Crystal  Symmetry  System  Method  Result
Bi2Te3-type In2Te3  R-3m  Si substituting for Te (6-fold site), 1 in 21  r2SCAN+D3(BJ)  density of states within about 0.4 eV of the Fermi level 0.428 states/eV per atom
Mg<sub>2</sub>IrCu<sub>3</sub>  R-3m, #166  -  DFT-PBEsol  density of states within about 0.4 eV of the Fermi level 0.441 states/eV per atom
PdAuAgIn  I-4m2, #119  -  DFT-HSE06  density of states within about 0.4 eV of the Fermi level 0.298 states/eV per atom; shear modulus (Hill average) 25.00 GPa; Young's modulus (Hill average) 70.18 GPa; elastic constant C11 142.5 GPa; elastic constant C12 99.99 GPa; elastic constant C13 118.9 GPa
Ba2ZnSi3  Fmmm  -  DFT-PBEsol  density of states within about 0.4 eV of the Fermi level 0.434 states/eV per atom